Relaxed structures from a DFT study of In on Ga's site at the Ga core of the Lomer edge dislocation in GaP (F-43m)

They can include metastable forms and reference structures, such as a clean host or a free molecule. Learned potentials proposed many of the starting structures, and made any amorphous part.

The defect in the dipole's cell (Ga279InP280), relaxed in r2SCAN:
560
Lattice="19.1433 -19.3605 -1.9294 19.1434 19.3605 1.9258 0 0 15.4207" pbc="T T T"
Ga 19.168 -17.301 -0.002
P 17.365 -15.867 -0.003
P 21.182 -15.92 -0.003
Ga 19.655 -11.771 -0.002
Ga 23.489 -11.803 -0.001
Ga 15.908 -11.668 -0.002
Ga 12.146 -11.504 -0.002
P 21.591 -10.387 -0.002
P 25.485 -10.448 0.001
P 10.207 -10.253 -0.002
P 14.077 -10.259 -0.002
P 17.82 -10.336 -0.002
Ga 8.294 -6.412 -0.003
Ga 12.12 -6.412 -0.002
Ga 15.875 -6.311 -0.002
Ga 19.595 -6.222 -0.003
Ga 23.45 -6.207 -0.003
Ga 27.379 -6.125 -0.003
Ga 31.323 -6.125 -0.003
P 10.207 -5.16 -0.002
P 6.461 -5.019 -0.001
P 13.959 -5.026 -0.003
P 17.661 -4.843 -0.002
P 21.47 -4.826 -0.002
P 25.356 -4.77 -0.003
P 33.347 -4.77 -0.003
P 29.351 -4.655 -0.003
Ga 9.005 -1.181 -0.001
Ga 11.427 -1.217 0.024
Ga 5.321 -0.791 0
Ga 15.116 -0.811 0.014
Ga 1.466 -0.713 0
Ga 18.952 -0.714 -0.002
Ga 22.834 -0.669 -0.003
Ga 35.87 -0.669 -0.004
Ga 26.783 -0.574 -0.003
Ga 31.92 -0.574 -0.004
P 13.023 0.452 0.09
P 18.787 -18.646 1.925
Ga 21.396 -14.553 1.925
Ga 17.583 -14.507 1.925
P 23.405 -13.201 1.925
P 19.543 -13.139 1.925
P 15.837 -12.994 1.925
Ga 10.207 -8.962 1.926
Ga 14.068 -8.966 1.926
Ga 17.825 -8.997 1.926
Ga 21.598 -8.998 1.925
Ga 25.482 -9.02 1.927
Ga 29.351 -9.032 1.925
P 8.272 -7.703 1.925
P 12.141 -7.703 1.926
P 15.949 -7.626 1.926
P 19.691 -7.591 1.925
P 23.529 -7.609 1.926
P 27.418 -7.562 1.925
Ga 10.197 -3.893 1.933
Ga 6.579 -3.711 1.927
Ga 13.845 -3.726 1.929
Ga 17.474 -3.492 1.93
Ga 21.287 -3.451 1.925
Ga 25.224 -3.371 1.925
Ga 33.479 -3.371 1.924
Ga 29.351 -3.223 1.924
P 11.961 -2.458 1.944
P 8.453 -2.424 1.926
P 4.917 -2.127 1.928
P 15.509 -2.143 1.937
P 19.288 -2.066 1.925
P 23.146 -2.032 1.925
P 35.557 -2.031 1.924
P 27.153 -1.927 1.925
P 31.549 -1.926 1.924
Ga 7.856 1.833 1.927
Ga 3.882 2.012 1.927
Ga 16.534 2.012 1.925
Ga 20.391 2.059 1.925
Ga 24.175 2.119 1.925
Ga 34.527 2.12 1.924
Ga 27.701 2.576 1.924
Ga 31.002 2.576 1.924
P 10.205 2.985 1.926
P 5.986 3.331 1.928
P 14.43 3.332 1.926
P 18.377 3.442 1.926
P 22.194 3.493 1.925
P 25.758 3.771 1.924
P 32.944 3.772 1.924
P 29.351 4.122 1.924
Ga 8.259 7.429 1.935
Ga 12.146 7.415 1.925
Ga 16.072 7.567 1.932
Ga 19.904 7.592 1.926
Ga 23.65 7.692 1.925
Ga 27.412 7.856 1.925
P 10.207 8.884 1.927
P 14.066 8.905 1.926
P 17.971 8.98 1.929
P 21.739 9.027 1.925
P 25.48 9.101 1.925
Ga 19.967 13.142 1.925
Ga 23.688 13.055 1.925
Ga 16.109 13.153 1.926
P 18.089 14.535 1.926
P 21.901 14.523 1.925
Ga 12.571 1.821 1.956
Ga 19.169 -17.3 3.853
P 17.365 -15.867 3.853
P 21.184 -15.919 3.852
Ga 19.657 -11.772 3.852
Ga 23.493 -11.805 3.852
Ga 15.909 -11.669 3.853
Ga 12.146 -11.505 3.853
P 25.491 -10.455 3.852
P 21.594 -10.389 3.852
P 10.207 -10.254 3.853
P 14.078 -10.261 3.852
P 17.822 -10.338 3.852
Ga 8.29 -6.418 3.857
Ga 12.119 -6.415 3.855
Ga 15.875 -6.314 3.855
Ga 19.596 -6.224 3.854
Ga 23.449 -6.205 3.852
Ga 27.38 -6.125 3.852
Ga 31.323 -6.125 3.852
P 10.201 -5.168 3.86
P 6.46 -5.02 3.855
P 13.959 -5.031 3.857
P 17.663 -4.847 3.856
P 21.469 -4.826 3.853
P 25.356 -4.769 3.852
P 33.346 -4.769 3.852
P 29.351 -4.655 3.852
Ga 9.001 -1.186 3.854
Ga 11.422 -1.196 3.857
Ga 5.324 -0.789 3.854
Ga 15.096 -0.795 3.857
Ga 1.468 -0.713 3.855
Ga 18.948 -0.715 3.853
Ga 22.831 -0.669 3.852
Ga 35.871 -0.668 3.851
Ga 26.782 -0.574 3.852
Ga 31.92 -0.574 3.852
P 7.426 0.515 3.854
P 12.993 0.508 3.873
P 3.518 0.667 3.855
P 16.897 0.666 3.853
P 20.771 0.714 3.853
P 24.657 0.786 3.853
P 34.045 0.787 3.851
P 28.231 1.295 3.852
P 30.472 1.296 3.852
Ga 10.207 4.452 3.854
Ga 6.15 4.716 3.854
Ga 14.267 4.716 3.853
Ga 18.163 4.81 3.853
Ga 21.975 4.853 3.853
Ga 25.658 5.093 3.852
Ga 33.043 5.094 3.851
Ga 29.351 5.369 3.852
P 8.246 5.972 3.854
P 12.168 5.97 3.853
P 16.154 6.163 3.854
P 20.016 6.223 3.853
P 23.721 6.366 3.852
P 27.417 6.572 3.852
P 31.284 6.573 3.851
Ga 14.074 10.337 3.854
Ga 17.963 10.368 3.855
Ga 21.736 10.367 3.853
Ga 25.489 10.394 3.852
P 16.028 11.749 3.854
P 23.612 11.739 3.852
P 12.141 11.799 3.854
P 19.87 11.775 3.854
Ga 18.272 15.91 3.853
Ga 22.093 15.88 3.853
P 20.272 17.297 3.853
P 18.787 -18.646 5.78
Ga 21.396 -14.553 5.78
Ga 17.583 -14.507 5.78
P 23.405 -13.201 5.779
P 19.543 -13.139 5.78
P 15.837 -12.994 5.781
Ga 10.206 -8.964 5.781
Ga 14.068 -8.969 5.781
Ga 17.826 -9 5.78
Ga 21.6 -8.999 5.779
Ga 25.482 -9.02 5.777
Ga 29.351 -9.032 5.779
P 8.268 -7.71 5.781
P 12.141 -7.707 5.781
P 15.95 -7.631 5.781
P 19.693 -7.594 5.78
P 23.53 -7.61 5.778
P 27.418 -7.562 5.779
Ga 10.204 -3.882 5.782
Ga 6.579 -3.712 5.782
Ga 13.841 -3.72 5.781
Ga 17.469 -3.487 5.78
Ga 21.286 -3.451 5.78
Ga 25.223 -3.371 5.78
Ga 33.479 -3.371 5.779
Ga 29.351 -3.223 5.78
P 8.453 -2.423 5.782
P 11.965 -2.436 5.782
P 4.918 -2.126 5.782
P 15.501 -2.134 5.781
P 19.286 -2.065 5.781
P 23.145 -2.032 5.78
P 35.557 -2.031 5.779
P 27.153 -1.926 5.78
P 31.55 -1.926 5.779
Ga 7.858 1.831 5.782
Ga 12.556 1.832 5.781
Ga 3.885 2.013 5.782
Ga 16.53 2.013 5.781
Ga 20.389 2.06 5.78
Ga 24.174 2.12 5.78
Ga 34.528 2.12 5.779
Ga 27.701 2.576 5.779
Ga 31.001 2.577 5.779
P 10.207 2.985 5.782
P 5.989 3.331 5.782
P 14.426 3.331 5.781
P 18.374 3.442 5.781
P 22.192 3.493 5.78
P 25.757 3.771 5.78
P 32.945 3.772 5.779
P 29.351 4.122 5.779
Ga 8.268 7.417 5.781
Ga 12.147 7.416 5.781
Ga 16.067 7.558 5.781
Ga 19.903 7.591 5.78
Ga 23.648 7.691 5.779
Ga 27.411 7.855 5.779
P 10.208 8.883 5.781
P 14.066 8.905 5.781
P 17.966 8.975 5.781
P 21.738 9.026 5.78
P 25.479 9.099 5.779
Ga 19.967 13.144 5.781
Ga 23.687 13.055 5.78
Ga 16.108 13.154 5.781
P 18.089 14.535 5.781
P 21.901 14.524 5.781
Ga 19.168 -17.301 7.708
P 17.365 -15.867 7.708
P 21.182 -15.919 7.707
Ga 19.655 -11.772 7.708
Ga 23.49 -11.803 7.705
Ga 15.908 -11.669 7.708
Ga 12.146 -11.505 7.709
P 21.591 -10.387 7.707
P 25.485 -10.449 7.704
P 10.207 -10.254 7.71
P 14.077 -10.26 7.709
P 17.821 -10.337 7.709
Ga 8.289 -6.42 7.707
Ga 12.119 -6.416 7.708
Ga 15.876 -6.315 7.706
Ga 19.597 -6.225 7.706
Ga 23.45 -6.207 7.707
Ga 27.379 -6.125 7.706
Ga 31.323 -6.126 7.707
P 10.201 -5.17 7.704
P 6.459 -5.021 7.709
P 13.959 -5.032 7.705
P 17.663 -4.847 7.705
P 21.47 -4.827 7.707
P 25.356 -4.77 7.707
P 33.346 -4.77 7.707
P 29.351 -4.655 7.707
Ga 9.001 -1.185 7.71
Ga 11.423 -1.196 7.707
Ga 5.324 -0.789 7.71
Ga 15.097 -0.795 7.705
Ga 1.468 -0.713 7.71
Ga 18.948 -0.715 7.708
Ga 22.831 -0.669 7.708
Ga 35.871 -0.668 7.706
Ga 26.782 -0.574 7.707
Ga 31.92 -0.574 7.707
P 7.425 0.515 7.71
P 12.994 0.508 7.69
P 3.518 0.667 7.71
P 16.897 0.666 7.708
P 20.771 0.714 7.708
P 24.657 0.786 7.708
P 34.045 0.787 7.706
P 28.231 1.295 7.707
P 30.472 1.296 7.707
Ga 10.206 4.452 7.709
Ga 6.151 4.715 7.709
Ga 14.266 4.715 7.709
Ga 18.163 4.81 7.708
Ga 21.975 4.854 7.708
Ga 25.658 5.094 7.707
Ga 33.043 5.095 7.707
Ga 29.351 5.369 7.707
P 8.246 5.972 7.709
P 12.168 5.969 7.709
P 16.154 6.162 7.708
P 20.016 6.223 7.708
P 23.721 6.367 7.707
P 27.417 6.573 7.707
P 31.284 6.573 7.707
Ga 14.074 10.337 7.708
Ga 17.963 10.368 7.706
Ga 21.735 10.367 7.707
Ga 25.485 10.39 7.707
P 16.028 11.749 7.708
P 23.611 11.738 7.707
P 12.141 11.799 7.708
P 19.87 11.775 7.707
Ga 18.273 15.91 7.708
Ga 22.094 15.88 7.708
P 20.273 17.297 7.708
P 18.785 -18.647 9.635
Ga 21.391 -14.553 9.635
Ga 17.581 -14.507 9.635
P 23.398 -13.197 9.633
P 19.54 -13.138 9.635
P 15.835 -12.993 9.636
Ga 10.207 -8.961 9.637
Ga 14.068 -8.966 9.636
Ga 17.824 -8.997 9.636
Ga 21.598 -8.998 9.635
Ga 25.482 -9.021 9.634
Ga 29.35 -9.032 9.634
P 8.272 -7.703 9.639
P 12.141 -7.703 9.637
P 15.949 -7.626 9.637
P 19.691 -7.591 9.635
P 23.529 -7.61 9.634
P 27.417 -7.562 9.634
Ga 10.197 -3.893 9.629
Ga 6.578 -3.711 9.636
Ga 13.845 -3.726 9.632
Ga 17.474 -3.492 9.631
Ga 21.288 -3.452 9.635
Ga 25.224 -3.372 9.634
Ga 33.479 -3.372 9.634
Ga 29.351 -3.223 9.634
P 11.961 -2.459 9.619
P 8.453 -2.424 9.637
P 4.916 -2.127 9.637
P 15.509 -2.143 9.624
P 19.288 -2.066 9.635
P 23.146 -2.032 9.635
P 35.556 -2.031 9.634
P 27.153 -1.927 9.635
P 31.549 -1.926 9.634
Ga 7.856 1.832 9.637
Ga 12.571 1.821 9.607
Ga 3.882 2.012 9.637
Ga 16.534 2.012 9.636
Ga 20.391 2.059 9.635
Ga 24.175 2.119 9.635
Ga 34.527 2.12 9.634
Ga 27.701 2.576 9.635
Ga 31.002 2.576 9.635
P 10.205 2.984 9.637
P 5.986 3.33 9.636
P 14.43 3.332 9.636
P 18.377 3.442 9.636
P 22.194 3.493 9.636
P 25.758 3.772 9.635
P 32.944 3.773 9.634
P 29.351 4.122 9.635
Ga 8.259 7.429 9.629
Ga 12.146 7.415 9.637
Ga 16.072 7.567 9.63
Ga 19.904 7.592 9.635
Ga 23.649 7.691 9.636
Ga 27.411 7.855 9.635
P 10.207 8.884 9.636
P 14.066 8.905 9.635
P 17.97 8.98 9.633
P 21.739 9.027 9.635
P 25.479 9.1 9.637
Ga 19.966 13.142 9.636
Ga 23.686 13.054 9.635
Ga 16.109 13.153 9.636
P 18.089 14.535 9.636
P 21.9 14.523 9.635
Ga 11.427 -1.219 11.54
Ga 15.116 -0.81 11.547
P 13.022 0.45 11.472
Ga 10.17 4.482 11.542
Ga 19.162 -17.301 11.563
P 17.361 -15.866 11.563
P 21.171 -15.918 11.563
Ga 19.655 -11.771 11.563
Ga 23.489 -11.803 11.563
Ga 15.908 -11.668 11.564
Ga 12.146 -11.504 11.564
P 25.486 -10.451 11.562
P 21.591 -10.387 11.563
P 10.207 -10.253 11.564
P 14.077 -10.259 11.564
P 17.82 -10.336 11.564
Ga 8.295 -6.411 11.566
Ga 12.12 -6.411 11.564
Ga 15.874 -6.311 11.564
Ga 19.595 -6.222 11.563
Ga 23.45 -6.207 11.562
Ga 27.379 -6.125 11.562
Ga 31.323 -6.126 11.562
P 10.207 -5.158 11.566
P 6.461 -5.018 11.565
P 13.959 -5.025 11.565
P 17.661 -4.843 11.563
P 21.47 -4.827 11.563
P 25.356 -4.77 11.562
P 33.346 -4.77 11.562
P 29.351 -4.655 11.562
Ga 9.005 -1.184 11.565
Ga 5.321 -0.79 11.564
Ga 1.466 -0.714 11.565
Ga 18.952 -0.715 11.563
Ga 22.834 -0.669 11.562
Ga 35.87 -0.669 11.561
Ga 26.783 -0.574 11.562
Ga 31.92 -0.574 11.562
P 7.419 0.512 11.563
P 3.514 0.665 11.564
P 16.905 0.665 11.562
P 20.776 0.713 11.563
P 24.659 0.786 11.563
P 34.044 0.787 11.561
P 28.232 1.295 11.562
P 30.472 1.296 11.562
Ga 6.138 4.718 11.56
Ga 14.282 4.732 11.557
Ga 18.166 4.81 11.563
Ga 21.977 4.854 11.563
Ga 25.659 5.094 11.563
Ga 33.042 5.094 11.562
Ga 29.351 5.369 11.562
P 8.225 5.991 11.555
P 12.164 5.967 11.566
P 16.164 6.176 11.554
P 20.018 6.224 11.563
P 23.722 6.367 11.563
P 27.418 6.573 11.563
P 31.284 6.573 11.562
Ga 14.074 10.336 11.564
Ga 17.962 10.366 11.563
Ga 21.736 10.367 11.563
Ga 25.489 10.395 11.564
P 16.028 11.749 11.564
P 23.612 11.739 11.563
P 12.141 11.798 11.564
P 19.869 11.773 11.563
Ga 18.272 15.909 11.563
Ga 22.092 15.879 11.563
P 20.272 17.297 11.563
P 18.785 -18.647 13.491
Ga 21.391 -14.552 13.491
Ga 17.581 -14.506 13.491
P 23.398 -13.198 13.492
P 19.54 -13.138 13.491
P 15.835 -12.993 13.491
Ga 10.207 -8.961 13.492
Ga 14.068 -8.965 13.491
Ga 17.824 -8.997 13.491
Ga 21.598 -8.998 13.491
Ga 25.482 -9.021 13.491
Ga 29.35 -9.032 13.49
P 8.272 -7.704 13.492
P 12.142 -7.702 13.491
P 15.949 -7.626 13.491
P 19.691 -7.591 13.491
P 23.529 -7.61 13.49
P 27.417 -7.562 13.49
Ga 10.211 -3.876 13.493
Ga 6.582 -3.709 13.493
Ga 13.842 -3.716 13.491
Ga 17.47 -3.485 13.491
Ga 21.287 -3.452 13.49
Ga 25.224 -3.372 13.49
Ga 33.479 -3.372 13.49
Ga 29.351 -3.223 13.49
P 8.457 -2.421 13.493
P 11.97 -2.426 13.493
P 4.918 -2.127 13.492
P 15.505 -2.132 13.491
P 19.289 -2.065 13.491
P 23.147 -2.032 13.49
P 35.557 -2.032 13.489
P 27.153 -1.927 13.49
P 31.549 -1.927 13.49
Ga 7.801 1.838 13.491
In 12.44 1.862 13.491
Ga 3.866 2.013 13.492
Ga 16.553 2.016 13.491
Ga 20.4 2.06 13.491
Ga 24.179 2.119 13.491
Ga 34.525 2.12 13.489
Ga 27.703 2.576 13.49
Ga 31.001 2.576 13.49
P 10.052 3.062 13.492
P 5.954 3.339 13.492
P 14.505 3.386 13.491
P 18.393 3.444 13.491
P 22.201 3.494 13.491
P 25.76 3.772 13.49
P 32.943 3.773 13.49
P 29.352 4.122 13.49
Ga 8.262 7.426 13.492
Ga 12.144 7.416 13.491
Ga 16.068 7.56 13.491
Ga 19.903 7.591 13.491
Ga 23.649 7.692 13.491
Ga 27.412 7.856 13.49
P 10.206 8.884 13.492
P 14.065 8.904 13.491
P 17.967 8.977 13.491
P 21.739 9.027 13.491
P 25.48 9.101 13.491
Ga 19.967 13.142 13.491
Ga 23.688 13.055 13.491
Ga 16.109 13.153 13.491
P 18.089 14.535 13.491
P 21.901 14.523 13.491
P 7.418 0.514 15.422
P 3.515 0.666 15.421
P 16.905 0.665 15.419
P 20.776 0.713 15.419
P 24.659 0.786 15.418
P 34.044 0.787 15.417
P 28.232 1.295 15.417
P 30.472 1.296 15.417
Ga 10.17 4.482 15.441
Ga 6.138 4.717 15.424
Ga 14.282 4.731 15.426
Ga 18.166 4.811 15.419
Ga 21.977 4.854 15.418
Ga 25.66 5.094 15.418
Ga 33.042 5.095 15.417
Ga 29.351 5.369 15.417
P 8.225 5.992 15.429
P 12.164 5.967 15.417
P 16.164 6.176 15.428
P 20.019 6.224 15.419
P 23.723 6.367 15.418
P 27.418 6.573 15.418
P 31.284 6.574 15.417
Ga 14.074 10.336 15.419
Ga 17.962 10.366 15.419
Ga 21.736 10.367 15.418
Ga 25.489 10.394 15.418
P 16.028 11.749 15.419
P 23.612 11.739 15.418
P 12.141 11.798 15.419
P 19.869 11.774 15.419
Ga 18.273 15.91 15.419
Ga 22.093 15.88 15.418
P 20.272 17.297 15.419
